Simulation summary

Q: What does hybrid DFT (HSE06) give for Lu6Ni2Sn (space group Immm) (relaxed using the r2SCAN functional, a the shortest axis and c the longest)?
A: The ρ₀λ product along a (constant mean free path approximation) is 47.6 ×10⁻¹⁶ Ω m², the resistivity–mean free path product for transport along b, constant-λ approximation is 72.8 ×10⁻¹⁶ Ω m², the resistivity–mean free path product for transport along c, constant-λ approximation is 74.4 ×10⁻¹⁶ Ω m² and the resistivity-mean free path product ρλ in the constant-λ approximation (from the orientationally averaged conductivity) is 62.3 ×10⁻¹⁶ Ω m².